reaction Ru(chd)(CO)3* → Ru(chd)(CO)2* + CO* on Ru(0001), chd: 1,3-cyclohexadiene by RPBE//rev-vdW-DF2 -> activation barrier from the adsorbed reactant 0.14 eV, energy of the transition state relative to the gas-phase reactant -1.05 eV